Simulation summary

With r²SCAN, we obtain for the (001) surface of Ca2ZrO4 [Pbca] an IP of 4.87 eV.

With r²SCAN+rVV10, we obtain for a (0001)-oriented surface of thallous selenide [P63/mmc] an IP of 3.94 eV.

Calculations on the (001) surface of Cs2La2Ti3O10 [I4/mmm] with r²SCAN+U+rVV10 yield an IP of 2.98 eV.

With r²SCAN, we obtain for a (130)-oriented surface of Ca10As2S7 [Cmc21] an IP of 3.62 eV.

Calculations on the (010) surface of YInSe3 [Cmc21] with r²SCAN+rVV10 yield an IP of 6.51 eV.

With r²SCAN+rVV10, we obtain for a (112)-oriented surface of silver aluminum disulfide [P-4m2] an IP of 6.20 eV.

Calculations on the (010) surface of Cu2MnGeSe4 [Pmn21] with r²SCAN yield an IP of 5.14 eV.

Calculations on a (110)-oriented surface of SnGe9 [I-4] with r²SCAN+rVV10 yield an IP of 4.67 eV.

Calculations on a (10-11)-oriented surface of Co7AlO12 [R-3] (no spin) with r²SCAN yield an IP of 5.62 eV.

Calculations on a (100)-oriented surface of MgBePtO4 [Pnma] with r²SCAN yield an IP of 4.65 eV.

With r²SCAN, we obtain for a (11-20)-oriented surface of BaSrCaMgSi2O8 [P3m1] an IP of 5.97 eV.

Calculations on a (001)-oriented surface of Pt2HfS4 [C2/m] with r²SCAN+rVV10 yield an IP of 6.37 eV.

With r²SCAN+rVV10, we obtain for a (0001)-oriented surface of Tl2HfO3 [P-3] an IP of 4.59 eV.

With r²SCAN, we obtain for a (100)-oriented surface of zircon-type cerium(IV) orthosilicate an IP of 7.34 eV.

With r²SCAN+rVV10, we obtain for the (110) surface of Be3ZnGa4As4Te4 [P2221] an IP of 5.25 eV.

Calculations on the (10-10) surface of YAl3C3 [P63/mmc] with r²SCAN yield an IP of 3.89 eV.

Calculations on a (010)-oriented surface of Mg3Se2S [Cc] with r²SCAN+rVV10 yield an IP of 6.41 eV.

With r²SCAN+rVV10, we obtain for a (10-14)-oriented surface of KYS2 [R-3m] an IP of 5.03 eV.

With r²SCAN+rVV10, we obtain for a (011)-oriented surface of KHTe2O6F2 [P-1] an IP of 7.43 eV.

Calculations on the (100) surface of bismuthinite (Bi2S3) [Pnma] with r²SCAN+rVV10 yield an IP of 5.79 eV.

Calculations on a (010)-oriented surface of BeZrI6 [Cm] with r²SCAN yield an IP of 6.52 eV.

With r²SCAN+rVV10, we obtain for the (001) surface of ScGaS3 [Pnma] an IP of 6.41 eV.

With r²SCAN, we obtain for a (112)-oriented surface of praseodymium orthogallate [Pnma] (remark: 4f levels left out) an IP of 6.56 eV.

With r²SCAN, we obtain for the (130) surface of NaMg2Zr2TaN6 [Fddd] an IP of 4.11 eV.